crystal & system & method & remark & Pt 4f7/2 core-level binding energy (CLBE, Fermi-level reference, aligned to one measured peak) [eV] & Pt 4f7/2 chemical shift referenced to the substrate's own Pt 4f7/2 line [eV] & Pt 4f7/2 CLS in the initial-state approximation, relative to the substrate peak [eV] & final-state component of the Pt 4f7/2 CLS (referenced to the substrate line) [eV] \\
\hline
clean Pt(111) surface & surface Pt atom (bonded to H and 9 Pt; level with the adsorbate-free surface's top heavy atom; one of 5 alike) beside reacted SiH4 (split into SiH (on Pt) and 3 × H (on Pt)), surface concentration Γ = 0.94 nm⁻² & r2SCAN ΔSCF on r2SCAN+rVV10 geometries & its lab check passed, but had no case like this; other products may be lower & 70.93 & -0.13 & -0.33 & 0.20 \\